PET-MAD-S 1.6+D3(BJ) (machine-learned potential) gives MgCdZn2S4 (I-42m) a single-crystal elastic constant C44 of 34.13 GPa, a Poisson's ratio (Hill) of 0.342, a polycrystalline P-wave velocity of 5.137 km/s, an aggregate shear-wave velocity V$_{S}$ of 2.517 km/s and a Debye temperature Θ$_{D}$ from the average sound velocity of 303.4 K.
MACE-MPA-0 (machine-learned potential) gives Cr$_{3}$MnGa$_{2}$ (P4mm) a single-crystal elastic constant C44 of 114.7 GPa, a Poisson's ratio (Hill) of 0.210, a polycrystalline P-wave velocity of 5.864 km/s, an aggregate shear-wave velocity V$_{S}$ of 3.554 km/s and a Debye temperature Θ$_{D}$ from the average sound velocity of 499.1 K.
BLYP gives cubic perovskite CsMgCl$_{3}$ a single-crystal elastic constant C44 of 19.55 GPa, a Poisson's ratio (Hill) of 0.257, a polycrystalline P-wave velocity of 4.015 km/s, an aggregate shear-wave velocity V$_{S}$ of 2.298 km/s and a Debye temperature Θ$_{D}$ from the average sound velocity of 249.1 K.
SevenNet-l3i5 (machine-learned potential) gives CdNi$_{2}$Ga (P4/mmm) a single-crystal elastic constant C44 of 39.81 GPa, a Poisson's ratio (Hill) of 0.380, a polycrystalline P-wave velocity of 4.457 km/s, an aggregate shear-wave velocity V$_{S}$ of 1.964 km/s and a Debye temperature Θ$_{D}$ from the average sound velocity of 275.2 K.
PET-OMat-S (machine-learned potential) predicts that In5AlP4As2 (P3m1) has a single-crystal elastic constant C44 of 26.83 GPa, a Poisson's ratio (Hill) of 0.275, an empirically predicted hardness H$_{V}$ of 4.590 GPa, a polycrystalline P-wave velocity of 4.625 km/s, an aggregate shear-wave velocity V$_{S}$ of 2.577 km/s and a Debye temperature Θ$_{D}$ from the average sound velocity of 286.7 K.
EAM (force field) predicts that MoPd$_{3}$ (I4/mmm) has a single-crystal elastic constant C44 of 55.18 GPa, a Poisson's ratio (Hill) of 0.401, a polycrystalline P-wave velocity of 4.140 km/s, an aggregate shear-wave velocity V$_{S}$ of 1.685 km/s and a Debye temperature Θ$_{D}$ from the average sound velocity of 227.5 K.
Stillinger-Weber (force field) predicts that Zn$_{6}$S$_{5}$Te (P3m1) has a single-crystal elastic constant C44 of 24.29 GPa, a Poisson's ratio (Hill) of 0.354, a polycrystalline P-wave velocity of 5.844 km/s, an aggregate shear-wave velocity V$_{S}$ of 2.775 km/s and a Debye temperature Θ$_{D}$ from the average sound velocity of 334.3 K.
DFT-PBEsol gives Pb2Ge2S3Se (R-3m) a single-crystal elastic constant C44 of 59.74 GPa, a Poisson's ratio (Hill) of 0.242, a polycrystalline P-wave velocity of 4.168 km/s, an aggregate shear-wave velocity V$_{S}$ of 2.431 km/s and a Debye temperature Θ$_{D}$ from the average sound velocity of 282.8 K.
PET-OMat-S (machine-learned potential) gives HfZr$_{4}$VN$_{6}$ (P3m1) (remark: not the ground state) a single-crystal elastic constant C44 of 161.2 GPa, a Poisson's ratio (Hill) of 0.271, a polycrystalline P-wave velocity of 7.101 km/s, an aggregate shear-wave velocity V$_{S}$ of 3.983 km/s and a Debye temperature Θ$_{D}$ from the average sound velocity of 584.1 K.
PET-MAD-S 1.6 (machine-learned potential) predicts that HgBe$_{4}$STe$_{4}$ (R3m) has a single-crystal elastic constant C44 of 29.35 GPa, a Poisson's ratio (Hill) of 0.270, a polycrystalline P-wave velocity of 4.069 km/s, an aggregate shear-wave velocity V$_{S}$ of 2.283 km/s and a Debye temperature Θ$_{D}$ from the average sound velocity of 265.5 K.
MACE-MPA-0 (machine-learned potential) gives Pb$_{6}$ZnTe$_{7}$ (I4/mmm) a single-crystal elastic constant C44 of 8.70 GPa, a Poisson's ratio (Hill) of 0.257, a polycrystalline P-wave velocity of 2.613 km/s, an aggregate shear-wave velocity V$_{S}$ of 1.495 km/s and a Debye temperature Θ$_{D}$ from the average sound velocity of 152.2 K.
MACE-MPA-0 (machine-learned potential) gives Y$_{2}$OsAgC (P4/mmm) a single-crystal elastic constant C44 of 35.90 GPa, a Poisson's ratio (Hill) of 0.290, a polycrystalline P-wave velocity of 4.764 km/s, an aggregate shear-wave velocity V$_{S}$ of 2.590 km/s and a Debye temperature Θ$_{D}$ from the average sound velocity of 319.4 K.